{"compound": "wurtzite AlN", "system": "Sc_Al-Si_Al, q = +1, point group C1", "method": "HSE06 at r²SCAN's lattice", "mean distance from Si to 4 N neighbours (for the defect's Si) [Å]": 1.770}